A surface Ti atom (bonded to 5 O, and to Cl of the adsorbate; 0.6 Å below the adsorbate-free surface's top heavy atom) beside reacted SiCl4 (split into Cl3Si (on O and Ti) and Cl (on Ti)) on clean anatase TiO2(101) surface (coverage 0.86 per nm²) was studied in r2SCAN on r2SCAN+rVV10 geometries (remark: other products may be lower), where its Bader charge on Ti in the ground state equals 2.28 e and its Bader charge of Ti with the core hole (hole charge included) equals 2.05 e.